crystal & symmetry & system & method & result \\
\hline
ordered Sn$_{0.375}$Ge$_{0.25}$Si$_{0.375}$ & P3m1 & P = 2 GPa & r2SCAN+rVV10 & average DOS within approximately ±0.2 eV of the Fermi level 0.152 states/eV per atom \\
PtSi & Pmmn & - & r2SCAN-L & average DOS within approximately ±0.4 eV of the Fermi level 0.265 states/eV per atom \\